Calculated properties

formula & symmetry & system & theory & remark & result \\
\hline
amorphous HfSiO4 & - & reaction Hf-O + HBr → Hf-Br + H-O of one molecule with one Hf-O bond, at one 1.99 Å bond picked for a low transition state, with the attacked Hf bonded to 5 O, and the leaving O to 1 Si and 1 Hf at an angle of 109° to the bond, in the product & r2SCAN+rVV10 & a learned potential made the glass; other bonds change too; the attacked bond doesn't fully break & Hf–O distance (attacked atom to leaving atom) 2.21 angstrom; interatomic distance from the attacked Hf center to the Br of the reacting molecule 2.64 angstrom; distance between the Br of the molecule and the transferred H 2.74 angstrom; distance of the transferred hydrogen atom from the leaving oxygen atom 0.99 angstrom \\
conversion of adsorbed CH3OH to adsorbed CH3O plus adsorbed hydrogen on Ru(0001) covered beforehand by 1.3 COD per nm² & - & 1.59 nm² cell, cod: 1,5-cyclooctadiene & RPBE//rev-vdW-DF2 & not checked against measurements & reaction energy at infinite separation of the adsorbed species -0.39 eV \\
β-Ga2O3 & C2/m & Sr on Ga's site, octahedral Ga site, charge -1 & r2SCAN & - & off-center displacement of Sr 0.23 angstrom \\
gaseous Te(NEtMe)2 & - & name: bis(ethylmethylamido)tellurium & PBE0-D3(BJ)//ωB97X-D3(BJ) & not checked against measurements & vertical IE 7.55 eV; EA_ad 0.54 eV; anion vertical detachment energy 1.72 eV \\